Sr₂PdTiO₆ (I4/m), conduction electrons | r2SCAN+SOC (remark: The undoped crystal's own electrons and holes change the coefficient by 10 μV/K or more up to 10¹⁸ per cm³ at 900 K, and the second set's often at heavier doping and lower temperature too. Those values hang on the gap, and on giving electrons and holes the same relaxation time. r2SCAN usually makes a gap too narrow. HSE06 gives these bands a gap of 2.27 eV) | Seebeck coefficient at 600 K (doping 1e+18 per cm³): -651 μV/K | Seebeck coefficient at 600 K (doping 1e+19 per cm³): -454 μV/K | Seebeck coefficient at 600 K (doping 1e+20 per cm³): -262 μV/K | Seebeck coefficient at 600 K (doping 1e+21 per cm³): -96 μV/K
ScMo₂O₇F (P2/c), conduction electrons | HSE06+SOC | Seebeck coefficient at 600 K (doping 1e+18 per cm³): -662 μV/K | Seebeck coefficient at 600 K (doping 1e+19 per cm³): -464 μV/K | Seebeck coefficient at 600 K (doping 1e+20 per cm³): -266 μV/K | Seebeck coefficient at 600 K (doping 1e+21 per cm³): -82 μV/K
Ca₄Cu₃Zn₂P₅ (P6₃/mmc), conduction electrons | r2SCAN+SOC (remark: The undoped crystal's own electrons and holes change the coefficient by 10 μV/K or more up to 10¹⁹ per cm³ at 300 K, up to 10²⁰ at 600 K and up to 10²⁰ at 900 K, and the second set's often at heavier doping and lower temperature too. Those values, of which some even have their sign reversed, hang on the gap, and on giving electrons and holes the same relaxation time. r2SCAN usually makes a gap too narrow. HSE06 gives these bands a gap of 0.59 eV) | Seebeck coefficient at 600 K (doping 1e+18 per cm³): 63 μV/K | Seebeck coefficient at 600 K (doping 1e+19 per cm³): 36 μV/K | Seebeck coefficient at 600 K (doping 1e+20 per cm³): -168 μV/K | Seebeck coefficient at 600 K (doping 1e+21 per cm³): -117 μV/K
BaPdS₂ (Cmcm), valence-band holes | HSE06+SOC | Seebeck coefficient at 600 K (doping 1e+18 per cm³): 716 μV/K | Seebeck coefficient at 600 K (doping 1e+19 per cm³): 518 μV/K | Seebeck coefficient at 600 K (doping 1e+20 per cm³): 320 μV/K | Seebeck coefficient at 600 K (doping 1e+21 per cm³): 126 μV/K
HgZnTe₂ (P4̄m2), valence-band holes | r2SCAN+SOC (remark: The undoped crystal's own electrons and holes change the coefficient by 10 μV/K or more up to 10¹⁸ per cm³ at 600 K and up to 10¹⁹ at 900 K, and the second set's often at heavier doping and lower temperature too. Those values, of which some even have their sign reversed, hang on the gap, and on giving electrons and holes the same relaxation time. r2SCAN usually makes a gap too narrow. HSE06 gives these bands a gap of 0.67 eV) | Seebeck coefficient at 600 K (doping 1e+18 per cm³): 255 μV/K | Seebeck coefficient at 600 K (doping 1e+19 per cm³): 319 μV/K | Seebeck coefficient at 600 K (doping 1e+20 per cm³): 164 μV/K | Seebeck coefficient at 600 K (doping 1e+21 per cm³): 55 μV/K
AgZn₂GaTe₄ (I4̄2m), conduction electrons | r2SCAN+SOC | Seebeck coefficient at 600 K (doping 1e+18 per cm³): -300 μV/K | Seebeck coefficient at 600 K (doping 1e+19 per cm³): -136 μV/K | Seebeck coefficient at 600 K (doping 1e+20 per cm³): -102 μV/K
BaAg2Hg2O4 (P4/nbm), electrons | HSE06+SOC | Seebeck coefficient at 600 K (doping 1e+18 per cm³): -438 μV/K | Seebeck coefficient at 600 K (doping 1e+19 per cm³): -246 μV/K | Seebeck coefficient at 600 K (doping 1e+20 per cm³): -92 μV/K
NaSCN·2H₂O (C2/c), valence-band holes | HSE06+SOC | Seebeck coefficient at 600 K (doping 1e+18 per cm³): 724 μV/K | Seebeck coefficient at 600 K (doping 1e+19 per cm³): 526 μV/K | Seebeck coefficient at 600 K (doping 1e+20 per cm³): 327 μV/K | Seebeck coefficient at 600 K (doping 1e+21 per cm³): 133 μV/K